First-principles data

* SnSi7 in P-43m, neutral Si vacancy (next to 3 Si and 1 Sn), 32-atom cell, Si-rich: AM05 (remark: doubtful: it includes the strain energy of another functional's geometry) defect formation enthalpy ΔHf 2.6 eV
* SnSi3Ge4 in P-4m2, neutral Si vacancy (site 2 of 2), 32-atom cell, from the pure elements: DFT (PBE) (remark: doubtful) defect formation enthalpy ΔHf 2.3 eV
* orthorhombic ordered Sn0.75Ge0.25O2 in Pmmm, point defect v_O[0] (site 3 of 4), 24-atom cell, from the pure elements: SevenNet-0+D3(BJ) (machine-learned potential) defect formation enthalpy ΔHf 4.7 eV
* orthorhombic PtCu5 in Cmmm, point defect v_Cu[0] (site 2 of 3), 36-atom cell, Pt-rich: DFT (PBEsol) defect formation enthalpy ΔHf 1.3 eV
* trigonal MgCd2PAs in P3m1, point defect v_Mg[0], 30-atom cell, from the pure elements: WC (remark: doubtful: it includes the strain energy of another functional's geometry) defect formation enthalpy ΔHf 2.3 eV
* yavapaiite-type BaSnP2O8, point defect v_O[0] (site 2 of 3), 36-atom cell, from the pure elements: DFT (r2SCAN) defect formation enthalpy ΔHf 4.2 eV
* Ru2Pt in R32, neutral Ru vacancy (next to 4 Pt and 8 Ru), 24-atom cell, Pt-rich: MACE-MPA-0 (machine-learned potential) defect formation enthalpy ΔHf 1.7 eV
* Zn3SSeTe in P3m1, neutral Zn vacancy (next to 1 S and 3 Se), 36-atom cell, from the pure elements: DFT (PBEsol) defect formation enthalpy ΔHf 2.8 eV